Experimentally, Cu3Ge (ε1, orthorhombic, Pmmn) has a work function of 4.47 eV (film, epitaxial on c-plane sapphire, average, calibrated against HOPG, KPFM). Within vdW-DF2, hexagonal copper germanide (10-10) (space group P6_3/mmc) (13.6 Å thick) is found to have a work function Φ of 4.85 eV.

Within DFT (PBEsol), a neutral vacancy on the K sublattice (VK) (next to 6 Bi and 8 K) in rhombohedral K5AuBi2 (space group R-3m) (32-atom cell, chemical potentials of the pure elements) is found to have a formation enthalpy of 0.85 eV.

Within N12, hexagonal ZrPtSi (space group P-62m) is found to have a calculated VBM–CBM gap of 0.00 eV.

A neutral Al vacancy in In3AlN2P2 (space group Amm2) (32-atom cell) was studied in HSE06 hybrid DFT, where its calculated HOMO-LUMO gap equals 0.000 eV.

orthorhombic RbKAuBr4 (space group Pmmm) was studied in WC, where its atomic volume equals 35.3 A^3/atom.

Within HSE06 hybrid DFT, rhombohedral LaYS2 (11-20) (space group R-3m) (7.9 Å thick) is found to have a calculated VBM–CBM gap of 0.00 eV.

Within PET-OMAD-S (machine-learned potential), a neutral vacancy on the La sublattice (VLa) (next to 3 P and 3 S) in trigonal La3P2S (space group P-3m1) (54-atom cell, chemical potentials of the pure elements) is found to have a formation enthalpy of 3.20 eV.

A neutral Mo-on-Pd antisite defect (MoPd) (next to 2 Mg, 2 Mo and 8 Pd) in tetragonal MgMoPd6 (space group P4/mmm) (32-atom cell, chemical potentials of the pure elements) was studied in HSE06 hybrid DFT (remark: doubtful: it includes the strain energy of another functional's geometry), where its formation enthalpy equals 0.97 eV.

A substitutional Ga impurity at the Al site (GaAl) in A15 triniobium aluminide (space group Pm-3n) (dopant: Ga, 12.5%) was studied in DFT (PBEsol) (remark: doubtful: the cells may differ in a second way, such as a distortion that only some of them made, so their differences needn't come from the stated change), where its electronic density of states near the Fermi level (within about 0.4 eV) equals 1.244 states/eV per atom.

The (110) surface of MnFe2Ni (space group P4mm) (3.4 Å film) was studied in DFT (PBEsol), where its ⟨dNN⟩ equals 2.413 Å, its extent of the slab's atomic coordinates along the surface normal equals 2.056 Å and its shortest interatomic contact equals 2.374 Å.

Within r2SCAN+SOC, a substitutional Li impurity at the Zn site (LiZn) in tetragonal La3Zn2Ga (space group P4/mmm) (site fraction 1/8) (remark: doubtful) is found to have a substitution energy of 0.61 eV.

Al substituting for Si in NpCo2Si2 (space group I4/mmm) (1 in 10) was studied in DFT (PBEsol) (remark: not the ground state), where its lattice constant a equals 3.820 Å, its cell length c equals 9.740 Å, its mean distance between the dopant and its 5 nearest neighbours equals 2.355 Å and its atomic volume change ΔΩ/Ω0 equals 0.977 %.